DFT results

ferroelectric orthorhombic hafnium(IV) oxide, complex of an Al dopant on a Hf site and a N dopant on an O site, most favourable atomic arrangement for each defect charge by DFT (r2SCAN) (remark: not checked against measurements) → relaxation volume in charge state -1 with the Fermi level at the valence band maximum -0.8 Å^3, relaxation volume in charge state -1 with the Fermi level at the conduction band minimum -2.5 Å^3
Cl-loss channel forming Ru(CO)3⁻ in DEA to gaseous RuCl(CO)3 by PBE0-D3(BJ)//ωB97X-D3(BJ) (remark: not checked against measurements) → thermochemical threshold at 0 K 1.70 eV
Ru(CH2CHCHCH2)* + O* -> Ru* + CH2CHCHCH2O* on ruthenium(0001) by harmonic transition-state theory on RPBE//rev-vdW-DF2 → log10 k_fwd (s⁻¹ per site, unit coverages) at 200 °C -11.1, log10 k_fwd (s⁻¹ per site, unit coverages) at 300 °C -6.8, log10 k_fwd (s⁻¹ per site, unit coverages) at 400 °C -3.7, 300 °C reverse rate constant per site at unit coverages, log10(k/s⁻¹) 2.5
aqueous reaction of water with the SiGe model cluster Si(GeH3)(OH)2-GeH3 that breaks the Si–Ge bond, +3 explicit H2O, pure H2O, associative by ωB97M-V/SMD//B3LYP-D4 (remark: this method missed its lab check; in ωB97M-V/SMD it lies below a neighboring minimum, so is no barrier from that side) → Gibbs energy of activation for TS1 measured from the separated reactants (Si-O formation and H transfer, 25 °C) 70.6 kJ/mol, ΔG(TS3, H transfer) vs. separated reactants at 25 °C 45.0 kJ/mol
loss of one H atom from adsorbed CHCHCHC to the surface, forming CCHCHC* and H*, on Al-terminated CuAl2(001) (θ phase) by harmonic transition-state theory on optB88-vdW//rev-vdW-DF2 (remark: the same calculation in rev-vdW-DF2 missed its lab check on barriers) → log10 kf(200 °C) in s⁻¹ 1.1, log10 kf(300 °C) in s⁻¹ 3.2, log10 kf(400 °C) in s⁻¹ 4.8, 300 °C reverse rate constant per site at unit coverages, log10(k/s⁻¹) 5.6
reaction RhH(CO)4(g) + 9/4 O2(g) → Rh(s) + 4 CO2(g) + 1/2 H2O(g) by ωB97M-V with measured sublimation enthalpies (remark: this method missed its lab check) → ΔH_rxn(298 K) -12.17 eV
antipolar Pbca phase of ZrO2 with 3.12% of the cations replaced by Gd, another 3.12% by Ga and 1.56% of the O atoms removed for charge compensation, 0 GPa, Zr30GdGaO63 quasirandom supercell, single configuration by r2SCAN+rVV10 → effective coordination number of O 3.4, mean interatomic distance from O to its bonded neighbors 2.141 angstrom
isolated system of one neutral iron atom and one neutral nickel atom, lowest state found, a positive value means Ni is the positive end of the dipole by scalar-relativistic r2SCAN → net electric dipole at a pair distance of 1.2 Å -1.78 D, net electric dipole at a pair distance of 1.3 Å -0.43 D, net electric dipole at a pair distance of 1.4 Å -0.56 D, net electric dipole at a pair distance of 1.5 Å -0.58 D, net electric dipole at a pair distance of 1.6 Å -0.55 D, net electric dipole at a pair distance of 1.8 Å -0.53 D